one Ni atom adsorbed on the Cu(100) slab with an applied equibiaxial tensile strain of 3% by r2SCAN+rVV10 => distance to the closest Cu atom at the energetically most favorable site 2.34 Å, adsorption height at the most stable site, measured from the clean surface's topmost atom 1.38 Å, Bader charge at the lowest-energy site -0.01 e, Hirshfeld spin moment (absolute value) of the adsorbed atom at its global-minimum adsorption site 0.92 μB